When interstitial H in amorphous In-Ga-Sn-O with an In:Ga:Sn atomic ratio of 4:1:1 (avg. over sites) is calculated with DD-PBE0 (remark: a learned potential made the glass; not checked against measurements; leaves out levels buried in the valence band, so may be too shallow; some of its traps are shallow in r2SCAN, and may ionise in a larger cell), the occupied Kohn–Sham defect level relative to the CBM, q = -1, hydroxyl beside two trapped electrons is -1.35 eV. When ZnO (P63mc) with Ce on 2.08% of the Zn sites (8.8×10²⁰ cm⁻³) (periodic array of neutral dopants, at the undoped r2SCAN lattice, site symmetry m, no spin-orbit coupling) is calculated with DFT (r2SCAN) (remark: not checked against measurements; another form is close in energy, and other methods may prefer it; the relaxation didn't fully converge; one dopant per cell can't show mixed charge states), the no. of mobile electrons per dopant atom is 1. We ran RPBE ΔSCF on r2SCAN+rVV10 geometries on a Ta atom (bonded to 5 Cl, and to 3 W of the surface) of intact adsorbed TaCl5 on bare W(110) surface (adsorbate coverage of 0.88 per nm²) (remark: not checked against measurements; partly dissociated, with a bond stretched by over 18%; at best metastable, as a reacted form is lower; less sure for a transition metal in a compound) and found that its shift in Ta 4f7/2 core ionisation energy (binding energy plus adsorbate-free surface work function) relative to tantalum attached to 5 Cl in TaCl$_5$ gas is -4.96 eV. We ran DFT (r2SCAN) on an O atom (bonded to 1 In and 3 Zn; 3.69 Å from the defect) at an O vacancy with one H 2.9 Å away (charge -1; as H on metal; the missing O was bonded to 4 Zn; the metals nearest to the vacant site are Zn at 1.5 Å, Zn at 1.6 Å, Zn at 1.8 Å, Zn at 2.3 Å and Zn at 3.2 Å) in amorphous oxide of In and Zn in the atomic ratio 1:2 (remark: not checked against measurements; a learned potential made the glass; it may ionize in a larger cell; metals trap two of the electrons, and in HSE06 such forms are almost never as stable as charge +1; without the cell's charged background, about 0.2 eV higher per unit of positive charge; with the core hole its sign may differ) and found that its initial-state chemical shift of the O 1s binding energy from its mean in the defect-free film is -0.18 eV and its initial-state oxygen 1s core-electron binding energy minus that of the same atom without the defect is -0.06 eV. We ran r2SCAN+rVV10 on Pca2₁ ZrO$_2$ with 6.25% La on cation sites, compensated by vacancies on 1.56% of O sites ((001) layer under equibiaxial strain of 0%, one Zr$_{30}$La$_2$O$_{63}$ special quasi-random cell, domain-wall-free polarization reversal through the tetragonal phase) (remark: not checked against measurements) and found that its ferroelectric switching energy barrier is 44.3 meV per formula unit, its total energy change on polarization reversal with the dopant configuration frozen is 39.1 meV per formula unit and its switched charge density along c divided by two (P$_s$) is 44.3 μC/cm2. We ran rev-vdW-DF2 on Al(CH3CH(CH2)CH3)I2 adsorbed on Al/Cu-terminated θ-CuAl2(101) (remark: this method missed its lab check on binding energies; some starts fell apart, so it may be short-lived) and found that its adsorption Gibbs free energy ΔG$_{ads}$(T, p) at T = 200 °C and p = 10 Pa, harmonic approximation is -0.53 eV, its adsorption Gibbs free energy ΔG$_{ads}$(T, p) at T = 300 °C and p = 10 Pa, harmonic approximation is -0.25 eV and its adsorption Gibbs free energy ΔG$_{ads}$(T, p) at T = 400 °C and p = 10 Pa, harmonic approximation is 0.03 eV. When an O atom (bonded to 3 Ga; 2.44 Å from the defect) at an O vacancy (charge 0; the missing O was bonded to 1 Ga and 3 Zn; nearest metals Zn at 1.2 Å, Ga at 1.4 Å, Zn at 3.0 Å, Zn at 3.2 Å and Ga at 3.2 Å) in amorphous In-Ga-Zn oxide (In:Ga:Zn = 1:3:2) is calculated with DFT (r2SCAN) (remark: such values missed their lab check; a learned potential made the glass; includes a lasting rearrangement of the glass), the ¹⁷O quadrupolar coupling constant C_Q is 4.65 MHz and the quadrupolar asymmetry is 0.58. When selenium-site phosphorus (P$_\text{Se}$) in zinc selenide (most stable configuration of each charge state) is calculated with HSEsol (remark: not checked against measurements), the relaxation volume ΔV$_{rel}$ of the 0 charge state is -4.0 Å³, the dE_f/dε for biaxial strain in the (001) plane, tension positive, q = 0 is 14 meV/%, the minimum ∂E$_{form}$/∂ε over orientations, uniaxial tension along [110] with lateral relaxation, charge state 0 is -8 meV/% and the rate of change of the formation energy with uniaxial-stress tensile strain along [110], q = 0, highest value over orientations is 22 meV/%. When an O atom (neighbours In at 2.12 Å (which has 6 O), In at 2.14 Å (5 O), In at 2.17 Å (6 O), In at 2.29 Å (6 O)) in a-In–Ga–Zn–O with cation ratio In:Ga:Zn = 4:1:1 (quenched sample no. 5, free of defects, convolved with a 1 eV broadening function, energies calibrated on the observed peak of ZnO) is calculated with LAK with a full core hole on r2SCAN geometries (remark: not checked against measurements; a learned potential made the glass), the peak absorption cross section at the oxygen K edge (1st peak out of 3) is 1.09 Mb, the absolute height of the 2nd of 3 peaks in the oxygen K-edge absorption spectrum is 0.76 Mb and the O K-edge absorption cross section at the 3rd of 3 peaks is 0.89 Mb. We ran r2SCAN+rVV10 on the reaction Br(g) → Br(surface) on Br-covered ZrN(100) at a coverage of 1.2 Br atoms/nm², starting from the clean surface (cell area 0.84 nm²) (remark: not checked against measurements) and found that its mean reaction energy between zero coverage and this coverage is -4.40 eV. When the surface reaction Al(CH$_3$)$_2$Cl$_2$* + NiCl* ⟶ Al(CH$_3$)Cl$_2$* + Ni(CH$_3$)Cl* on the Al-terminated Ni$_2$Al$_3$(10-11) slab is calculated with rev-vdW-DF2 (remark: the saddle is only one stage's, and another may be higher; DFT didn't follow the whole path), the Al-C bond length in the transition state (breaking bond) is 1.96 Å, the d(C–Ni) at the transition state for the incipient bond is 3.30 Å, the imaginary frequency of the transition state (magnitude, rigid slab) is 31 1/cm, the net atomic Bader charges summed over the adsorbate in the transition state is -3.07 e and the ZPE correction to the forward barrier is -0.01 eV. We ran r2SCAN molecular dynamics on the recoil ejection of ZnCl from the surface of reconstructed a-InGaZnO$_4$ surface with OH, further modified with 3.4 HCl per nm² (centre-of-mass kick of 5.227 eV on ZnCl along the outward normal, anchored by 2 Zn-O bonds, Zn 1.08 Å under the highest atom, 1.16 nm² cell, 0 K, one trajectory, fragment defined as the kicked atoms plus attached ligands, excluding any that came off) (remark: may be off, as the trajectory didn't conserve energy well; a learned potential made the glass) and found that its greatest force pulling the departing fragment back is 2.88 eV/Å and its upward displacement of the departing fragment at the peak retarding force is 1.19 Å.